Computed values

Q: What does DD-PBE0 on HSE06 geometries give for an interstitial Ru atom in m-HfO2 (charge +3, spin 1/2, about Ci symmetry, nucleus: Hf with 7 O at 2.03 to 2.22 Å, 3.0 Å from the atom with the most spin, mean of 2 alike)?
A: The N↑ − N↓ in the atom's Voronoi cell is 0.000 electrons.